With r2SCAN with semicore states, we obtain for an O atom (bonded to 2 In, 1 Ga and 1 Zn at 1.88 to 2.32 Å) in InGaZnO$_4$ quenched into the amorphous state at 3 K ps⁻¹ (sample 4, generated by quenching, no defect introduced) (remark: such values missed their lab check; a learned potential made the glass; the sign means little, as η is near 1) a ¹⁷O C_Q of -3.20 MHz.